r2SCAN+rVV10 run on Li-P co-doped h-BN-like AlN (8.33% Li, 8.33% P of cation sites), constrained to be planar, zero pressure, one Al40Li4P4N48 SQS finished: average AIM (Bader) charge of Al = 2.52 e, average AIM (Bader) charge of Li = 0.87 e, average AIM (Bader) charge of P = 3.36 e, average AIM (Bader) charge of N = -2.46 e
LAK on r2SCAN geometries run on amorphous oxide with a metal composition of In:Ga:Zn = 1:3:6, Zn atom (with a share of the trapped electrons; neighbours O at 1.97, 2.03 and 2.12 Å; nearest metal Zn at 2.53 Å; 1.76 Å from the defect) at an O vacancy holding one H (charge -1; as H on metal; the missing O was bonded to 1 In, 1 Ga and 2 Zn; nearest metals Zn at 1.6 Å, Zn at 1.8 Å, Ga at 2.2 Å, In at 2.3 Å and Zn at 2.6 Å) (remark: such values missed their lab check; a learned potential made the glass; it may ionize in a larger cell; metals trap two of the electrons, and in HSE06 such forms are almost never as stable as charge +1; the sign means little, as η is near 1) finished: C_Q (e²qQ/h) of ⁶⁷Zn = 20.8 MHz, EFG tensor asymmetry = 0.99
rev-vdW-DF2 run on the reaction cyclo[C(CH2)CHCHCHCH]* → cyclo[C(CH)CHCHCHCH]* + H* on Ir(100) finished: C–H distance in the transition state, breaking bond = 1.53 Å, imaginary frequency of the transition state (magnitude, rigid slab) = 819 cm⁻¹, transition-state net Bader charge of the adsorbate = -0.34 e, zero-point energy contribution to the forward activation barrier = -0.19 eV
HSE06 ΔSCF on r2SCAN+rVV10 geometries run on OH-terminated amorphous Al2O3 (7.2 OH nm⁻²), N atom (bonded to 2 H and C, and to Al of the surface) of intact adsorbed EtNH2, adsorption density 0.90 nm⁻² (remark: one small patch, and a learned potential made the glass; the surface is metastable, as it has a lower form) finished: N 1s binding energy (referenced to the vacuum level of the adsorbate-free surface, calibrated to one measured line) = 406.07 eV
r2SCAN on HSE06 geometries run on monoclinic ZrO2 (P21/c, No. 14), magnesium–carbon complex (Mg_Zr–C_O), charge -1, spin 1/2, on the O site with 3 Zr at a mean 2.09 Å, about C1 symmetry, nucleus: O with 1 C at 1.40 Å, 1 Mg at 2.05 Å and 2 Zr at 2.12 to 2.53 Å, 1.4 Å from the atom with the most spin (remark: this charge is never the stable one; in a test radical the isotropic part was over 25% off the all-electron value) finished: Fermi contact hyperfine coupling a_iso of ¹⁷O = -26.3 MHz, A_dip(¹⁷O) (A∥ = A_iso + 2A_dip) = -21.2 MHz
transition-state theory on r2SCAN+rVV10 run on amorphous phase of MgSiO3, one H2O molecule, at one cell's bottleneck, in a ring of 2 Mg, 5 Si and 7 O atoms, centred 1.75 Å from the nearest atom of the undisturbed glass, closest contact H to O 1.85 Å (remark: not checked against measurements; a learned potential made the glass; for the intact gas, which may also react with the glass; one of the path's saddles is unconfirmed, so the barrier may be too low; a lower path may be missing; uncertain by an order of magnitude or more; a real film may be far more permeable) finished: log10(P in mol/m/s/Pa) for the given cell, dilute-gas regime, 200 °C = -29.6, log10(P in mol/m/s/Pa) for the given cell, dilute-gas regime, 400 °C = -25.5, log10(P in mol/m/s/Pa) for the given cell, dilute-gas regime, 900 °C = -21.2
LAK on r2SCAN geometries run on amorphous In-Ga-Zn oxide (In:Ga:Zn = 3:1:2), In atom (bonded to 5 O; 3.25 Å from the defect) at an O vacancy holding two H (charge +2; as one H on metal and a hydroxyl; the missing O was bonded to 1 In and 2 Zn; nearest metals Zn at 1.9 Å, Zn at 2.0 Å, In at 2.1 Å, In at 3.3 Å and Ga at 3.4 Å) (remark: such values missed their lab check, which had only other elements; a learned potential made the glass) finished: quadrupole coupling constant C_Q of ¹¹⁵In = -180 MHz
optB86b-vdW on r2SCAN geometries run on TaSi2 (P6222, No. 180), hafnium dopant on a tantalum site (Hf_Ta) (remark: not checked against measurements) finished: heat of solution of hafnium (references: bulk Hf and bulk Ta) = -0.16 eV
HSE06 on r2SCAN geometries run on Ga2O3 (amorphous), O atom (bonded to 4 Ga; 3.44 Å from the defect) at an O vacancy holding two H (charge 0; as two H on metals; the missing O was bonded to 3 Ga; nearest metals Ga at 1.9 Å, Ga at 2.2 Å, Ga at 2.6 Å, Ga at 2.7 Å and Ga at 2.9 Å) (remark: such values missed their lab check; a learned potential made the glass) finished: C_Q(¹⁷O) = 2.54 MHz
binary-encounter-Bethe (BEB) theory on G0W0 levels//ωB97X-D3(BJ) run on gaseous AsMe2(NEtMe), name: (ethylmethylamino)dimethylarsine (remark: this method missed its lab check) finished: peak electron-impact total ionization cross section (TICS) = 22.4 Å²
HSE06 run on GaAs, silicon–nitrogen complex (Si_Ga–N_As), energetically preferred configuration in each charge state finished: change in defect formation energy at -1.5% volumetric strain under hydrostatic deformation, charge state -1, Fermi level at the VBM = -180 meV, change in defect formation energy at +1.5% volumetric strain under hydrostatic deformation, charge state -1, Fermi level at the VBM = 166 meV, change in defect formation energy at -2% biaxial strain in the (001) plane, most favorable orientation, charge state -1, Fermi level at the VBM = -490 meV, formation energy at -1% strain under [110] uniaxial stress relative to the unstrained crystal, charge state -1, energetically most favourable orientation, Fermi level at the valence band maximum = -192 meV, formation energy at +1% strain under [110] uniaxial stress relative to the unstrained crystal, charge state -1, energetically most favourable orientation, Fermi level at the valence band maximum = -63 meV
rev-vdW-DF2//r2SCAN+rVV10 run on α-cristobalite SiO2(101) with 4.9 NH2 per 100 Å², etch step (*O)3SiF + HF(g) → (*O)2SiF2 + *OH (HF breaking the Si-O back bond), 1.63 nm² supercell (remark: r2SCAN+rVV10 missed its lab check on barriers; the surface is metastable, as it has a lower form) finished: barrier height ΔE‡ above the adsorbed pre-reaction complex = 1.36 eV, TS energy relative to isolated reactants = 0.72 eV, reverse activation energy = 0.55 eV